First-principles data

- rs-Zn$_{0.67}$Mg$_{0.33}$O with 4.17% Sc and 2.08% charge-compensating vacancies on the cation sites, cell and ions relaxed to zero stress, single Zn$_{29}$Mg$_{16}$Sc$_{2}$O$_{48}$ SQS cell: DFT (LDA) (remark: not checked against measurements) lattice constant a 4.203 Å
- cubic zinc-blende AlN with 8.33% of the cations substituted by Li and 8.33% by V, cell and ions relaxed to zero stress, single Al$_{40}$Li$_{4}$V$_{4}$N$_{48}$ SQS cell: r²SCAN+rVV10 (remark: not checked against measurements; an electronic state is unsure) lattice constant a 4.384 Å
- layered hexagonal (held flat) GaN with Be on 8.33% of the cation sites and Ti on 8.33% of the cation sites, stress-free, one quasi-random Ga40Be4Ti4N48 cell: DFT (LDA) (remark: not checked against measurements) lattice constant a 3.249 Å, lattice constant c 4.663 Å
- BaZrO$_{3}$ (No. 221), cubic ABX3 perovskite lattice: RPBE lattice constant a 4.261 Å
- rock salt AlN with Be on 4.17% of the cation sites and Ge on 4.17% of the cation sites, stress-free, one quasi-random Al44Be2Ge2N48 cell: DFT (r2SCAN) (remark: not checked against measurements) lattice constant a 4.040 Å
- rutile TiO$_{2}$ with 2 Y_Ti and 1 V_O per 8-f.u. cell, (101) film strained to lattice-match IrO$_{2}$, minimum-energy configuration among those sampled, P1 space group, ideal rutile coordinate system: DFT-PBEsol (remark: not checked against measurements; the rutile cell is partly reconstructed; the film keeps a shear from its dopants' order) lattice constant a 4.663 Å, lattice constant b 4.481 Å, lattice constant c 3.211 Å
- planar-constrained hexagonal h-Zn$_{0.67}$Mg$_{0.33}$O doped with Ge on 4.17% of cation sites and charge-balanced by 4.17% cation vacancies, cell and ions relaxed to zero stress, single Zn$_{28}$Mg$_{16}$Ge$_{2}$O$_{48}$ SQS cell: DFT (r2SCAN) (remark: not checked against measurements) lattice constant a 3.444 Å, lattice constant c 4.328 Å
- Ba-site co-substituted BaTiO$_{3}$ perovskite (1 Bi + 1 Li, 8-f.u. cell), zero-stress geometry in P4mm, lowest-energy atomic arrangement found, axes chosen so that a$_{pc}$ ≤ b$_{pc}$ ≤ c$_{pc}$: r²SCAN+rVV10 (remark: not checked against measurements) lattice constant a 3.934 Å, lattice constant b 3.934 Å, lattice constant c 4.124 Å, volume per formula unit 63.82 Å³, mean bond angle at the anions that join octahedra 170.4 degrees
- Lu$_{2}$Ni$_{2}$Al (No. 71): RPBE lattice constant a 4.1549 Å, lattice constant b 5.3778 Å, lattice constant c 8.2783 Å
- polar orthorhombic (Pca21) HfO$_{2}$ with C on 1.56% of the anion sites and compensating vacancies on 1.56% of the O sites, Hf$_{32}$CO$_{62}$ cell at its equilibrium lattice parameters: DFT-PBEsol (remark: not checked against measurements) lattice constant a 5.207 Å, lattice constant b 5.037 Å, lattice constant c 5.062 Å
- (Ba, Zr) co-substituted perovskite SrTiO$_{3}$ (1 Ba on Sr sites and 1 Zr on Ti sites per 8 formula units), one quasi-random cell, stress-free, space group R3, pseudocubic axes a ≤ b ≤ c: DFT (LDA) (remark: not checked against measurements) lattice constant a 3.896 Å, lattice constant b 3.896 Å, lattice constant c 3.896 Å, volume per formula unit 59.12 Å³, mean bond angle at the anions that join octahedra 167.8 degrees, largest deviation of a cell angle from 90° 0.1 degrees
- (110)-stacked superlattice of perovskite-structured SrTiO$_{3}$ and SrZrO$_{3}$, 2/2 SL, zero-stress cell, space group 7 (Pc), pseudocubic frame, a ≤ b: DFT (LDA) (remark: not checked against measurements) lattice constant a 3.952 Å, lattice constant b 3.952 Å, lattice constant c 3.993 Å, volume per formula unit 62.36 Å³, mean bond angle at the anions that join octahedra 160.0 degrees, largest deviation of a cell angle from 90° 0.1 degrees